Computed values

rVV10 gives InGeTe (R-3m) a lowest Γ-point phonon frequency excluding acoustic modes (imaginary reported as negative) of 30.49 cm^-1.
DFT (PBEsol) predicts that Al2CaTe4 (I422) has a lowest Γ-point phonon frequency excluding acoustic modes (imaginary reported as negative) of 47.88 cm^-1, a mean high-frequency relative permittivity of 8.996 and a directionally averaged long-wavelength refractive index of 2.999.
MACE-MPA-0 (machine-learned potential) gives BiKSr (P63/mmc) a lowest Γ-point phonon frequency excluding acoustic modes (imaginary reported as negative) of 47.42 cm^-1.
PET-MAD-S 1.6 (machine-learned potential) gives Cu6Zn5Al (Cmmm) a lowest Γ-point phonon frequency excluding acoustic modes (imaginary reported as negative) of 18.62 cm^-1.
PET-OMat-S (machine-learned potential) predicts that Ga2In2Mg7 (C2/m) has a lowest Γ-point phonon frequency excluding acoustic modes (imaginary reported as negative) of 35.84 cm^-1.
SevenNet-0 (machine-learned potential) gives As2BaFeRh (I-4m2) a lowest Γ-point phonon frequency excluding acoustic modes (imaginary reported as negative) of 62.55 cm^-1.
rigid-ion Morse (force field) gives zirconium germanate (I41/amd) a lowest Γ-point phonon frequency excluding acoustic modes (imaginary reported as negative) of 121.6 cm^-1.
MACE-MPA-0 (machine-learned potential) gives NaGeBiTe3 (P3m1) a lowest Γ-point phonon frequency excluding acoustic modes (imaginary reported as negative) of 43.93 cm^-1.
MACE-MPA-0 (machine-learned potential) gives FeMnS3 (P21/m) a lowest Γ-point phonon frequency excluding acoustic modes (imaginary reported as negative) of 103.3 cm^-1.
DFT (PBEsol) gives Ga12Mg (Im-3) a lowest Γ-point phonon frequency excluding acoustic modes (imaginary reported as negative) of 30.60 cm^-1.
DFT (PBEsol) predicts that Al2MnWO8 (Cmmm) has a lowest Γ-point phonon frequency excluding acoustic modes (imaginary reported as negative) of 92.94 cm^-1.
DFT (PBEsol) predicts that BCrO4 (I-4) has a lowest Γ-point phonon frequency excluding acoustic modes (imaginary reported as negative) of 176.4 cm^-1.
DFT (PBEsol) gives Ag5AlLa6 (Cmmm) a lowest Γ-point phonon frequency excluding acoustic modes (imaginary reported as negative) of 13.06 cm^-1.
DFT (r2SCAN) gives GeLaMg2Sn (I4mm) a lowest Γ-point phonon frequency excluding acoustic modes (imaginary reported as negative) of 76.83 cm^-1.
DFT (PBEsol) predicts that Al2As5BGa2 (R3m) has a lowest Γ-point phonon frequency excluding acoustic modes (imaginary reported as negative) of 43.78 cm^-1.
DFT (PBEsol) predicts that CdPb4S5 (I4/m) has a lowest Γ-point phonon frequency excluding acoustic modes (imaginary reported as negative) of -37.62 cm^-1.